First-principles data

Crystal  Symmetry  System  observed  Method  Remark  Result
Li2O  P42/mnm, no. 136  (100) slab, film 10.7 angstroms in thickness  -  sX-LDA  -  electron affinity χ 1.04 eV
Fe2Pd  Fd-3m  -  -  rMS-RPBEl  -  DOS within ~0.4 eV of E_F 0.625 states/eV per atom; spin polarization around the Fermi energy -29.78 %; maximum site-projected spin moment 2.759 μB
VSnS4  C2/m  sheet, 2 layers  -  rVV10  -  mean nearest-neighbor separation 2.411 Å; vertical distance between the top and bottom atoms 8.592 Å; mean interlayer distance 5.637 Å
W3ReS2Se6  Pm  neutral W vacancy (site 1 of 3), 24-atom cell  -  rVV10  -  DOS within ~0.4 eV of E_F 0.489 states/eV per atom
HfZrTi2Si8  Pm, no. 6  neutral vacant Si site (VSi) (site 8 of 8), simulation box of 24 atoms  -  GGA-PBEsol  -  DOS within ~0.4 eV of E_F 0.318 states/eV per atom
Cd6S2Se3Te  Pm, no. 6  neutral antisite S on the Se sublattice (SSe) (site 3 of 3), simulation box of 24 atoms  -  r²SCAN  -  average outward displacement of the defect's nearest neighbors -0.077 Å; largest host-atom relaxation distance 0.097 Å
Ca3V2O7  I4/mmm, no. 139  -  -  PET-OMAD-S (machine-learned potential)  -  cell volume per atom 11.2 Å³/atom
zinc-blende MgSe  F-43m  Si substituting for Mg, 6.25% Si  undoped MgSe (zincblende, F-43m): band gap = 4.0 eV  HSE  -  calculated largest energy gap near the Fermi level 1.931 eV; calculated energy of the lowest unoccupied state relative to the highest occupied state 1.931 eV
CaZn4Si3  P4/mmm, no. 123  neutral antisite Zn on the Si sublattice (ZnSi) (5-fold site), 32 atoms per supercell, pure elements as reference  -  r2SCAN+D3(BJ)-ATM  -  defect formation energy -0.03 eV
HfZr3NbN5  I4mm, no. 107  neutral antisite Hf on the Zr sublattice (HfZr) (site 2 of 3), 50 atoms per supercell, pure elements as reference  -  SevenNet-l3i5 (machine-learned potential)  -  defect formation energy -0.25 eV
β-ZnMoO4  -  Zn-site Mg (MgZn), 1 in every 8 substituted  -  DFT-LDA  doubtful: it includes the strain energy of another functional's geometry  energy of substitution -2.93 eV
ordered PdSe1.75S0.25  P3m1, no. 156  -  -  rMS-RPBEl  doubtful: it includes the strain energy of another functional's geometry  mixing energy relative to PdSe2 and PdS2 in the P-3m1 structure 2.368 meV/atom
ZrCu2Si2  Fmmm, no. 69  -  -  PET-OMAD-S (machine-learned potential)  -  cell volume per atom 14.0 Å³/atom
TiRuGe  Pnma, no. 62  neutral antisite Ge on the Ti sublattice (GeTi), simulation box of 24 atoms  -  GGA-PBEsol  -  DOS within ~0.4 eV of E_F 0.538 states/eV per atom
ZrTiPt2Si2  P-4m2, no. 115  neutral vacant Si site (VSi) (site 2 of 2), simulation box of 48 atoms  -  HSE  -  calculated largest energy gap near the Fermi level 0.673 eV; calculated energy of the lowest unoccupied state relative to the highest occupied state 0.379 eV
LaNi6Si4  P-6m2, no. 187  neutral vacant Si site (VSi) (9-fold site), 33 atoms per supercell, pure elements as reference  -  GGA-PBEsol  -  defect formation energy 3.53 eV
MgScGa  P63/mmc, no. 194  (10-10) slab, film 4.1 angstroms in thickness  -  r2SCAN+SOC  -  surface energy σ 1.57 J/m^2
CaRuCuSi2  I-4m2, no. 119  (100) slab, film 11.9 angstroms in thickness  -  HSE  -  calculated bandgap 0.00 eV
Cu2ZnAl2  Pmmn, no. 59  (100) slab, film 4.1 angstroms in thickness  -  r²SCAN  -  mean nearest-neighbor separation 2.444 Å; distance between the top and bottom atomic planes of the slab 2.263 Å; shortest nearest-neighbor distance 2.433 Å
Ni2CuSn  Pmmm, no. 47  -  -  MACE-MPA-0 (machine-learned potential)  -  formation energy from the elements -0.11 eV atom⁻¹
tetragonal YC2  I4/mmm, no. 139  -  -  DFT-LDA  -  DOS within ~0.4 eV of E_F 0.266 states/eV per atom
Ag2Cu7Al3  Imm2, no. 44  (010) slab, film 16.6 angstroms in thickness  -  r2SCAN+D3(BJ)-ATM  -  DOS within ~0.2 eV of E_F 0.265 states/eV per atom
HfNiZn11  P-1, no. 2  neutral vacant Zn site (VZn) (next to 1 Hf, 1 Ni and 12 Zn), 26 atoms per supercell, pure elements as reference  -  vdW-DF2  doubtful: it includes the strain energy of another functional's geometry  defect formation energy -0.02 eV
Ti5Si2Bi  Fmmm, no. 69  Si-site As (AsSi), 1 in every 8 substituted  -  DFT-LDA  -  DOS within ~0.4 eV of E_F 1.024 states/eV per atom
TiTaMo2  P4/mmm, no. 123  Ta-site Zr (ZrTa), 1 in every 8 substituted  -  HSE  -  DOS within ~0.4 eV of E_F 1.067 states/eV per atom
U2Co2Sn  P4/mbm, no. 127  (100) slab, film 3.6 angstroms in thickness  -  DFT-LDA  doubtful: the run may have ended in a false, metastable or unconverged electronic or spin state  net spin moment 0.00 Bohr magnetons per atom
MgLa2VO6  R-3, no. 148  (11-20) slab, film 5.5 angstroms in thickness  -  r²SCAN  doubtful: the result may have an error that comes from the set-up or the analysis  maximum site-projected spin moment 0.765 μB
Ba2Sr2P2O  I4/mmm, no. 139  (100) slab, film 7.2 angstroms in thickness  -  r²SCAN  -  mean nearest-neighbor separation 2.763 Å; distance between the top and bottom atomic planes of the slab 5.282 Å; shortest nearest-neighbor distance 2.427 Å
TlIn3Ga4C6  Pm, no. 6  -  -  PET-MAD-S 1.6 (machine-learned potential)  -  maximum zone-centre vibrational frequency of the computational cell 684.8 1/cm
NbIrCo  P63/mmc, no. 194  (10-10) slab, film 10.9 angstroms in thickness  -  r²SCAN  -  surface energy σ 2.52 J/m^2
PtNi3Ge2  P4mm, no. 99  Ge-site Ga (GaGe) (next to 5 Ni and 4 Pt), doped with 12.5% gallium  -  r²SCAN  -  DOS within ~0.4 eV of E_F 0.263 states/eV per atom
VWPd4  P4/mmm, no. 123  (101) slab, film 10.6 angstroms in thickness  -  r²SCAN  doubtful  electron work function 4.47 eV